1. a-Hf-Si-O (cation ratio Hf:Si = 93:7): r²SCAN+rVV10 (remark: a learned potential made the glass) harmonic heat capacity (100 K) 0.119 J/(g K), harmonic heat capacity (150 K) 0.175 J/(g K), harmonic heat capacity (200 K) 0.220 J/(g K), harmonic heat capacity (250 K) 0.254 J/(g K), harmonic heat capacity (300 K) 0.279 J/(g K), harmonic heat capacity (400 K) 0.312 J/(g K)
2. a-Ge-Sb-S-Te (27 at.% Sb, 25 at.% S and 7 at.% Te, balance Ge): r²SCAN with HSE06's shift (remark: a learned potential made the glass) refractive index at 1550 nm 4.522
3. amorphous tantalum germanium oxide (Ge/(Ta+Ge) = 0.33): r²SCAN+rVV10 (remark: a learned potential made the glass) harmonic heat capacity (500 K) 0.396 J/(g K), harmonic heat capacity (600 K) 0.412 J/(g K)
4. amorphous tin indium germanium aluminum oxide (In/(Sn+In+Ge+Al) = 0.24, Ge/(Sn+In+Ge+Al) = 0.22, Al/(Sn+In+Ge+Al) = 0.08): r²SCAN+rVV10 (remark: a learned potential made the glass) harmonic heat capacity (500 K) 0.482 J/(g K), harmonic heat capacity (600 K) 0.499 J/(g K)